Q: What does DFT-PBEsol give for BiSnAu (P3m1)?
A: The lattice parameter a is 4.205 Å, the cell length c is 5.069 Å, the density ρ is 11.22 g cm⁻³ and the nearest-neighbor distance averaged over all atoms is 2.793 Å.

Q: What does DFT-PBEsol give for InRu4Nb3 (R-3m)?
A: The lattice parameter a is 4.445 Å, the cell length c is 21.87 Å, the density ρ is 10.62 g cm⁻³ and the nearest-neighbor distance averaged over all atoms is 2.679 Å.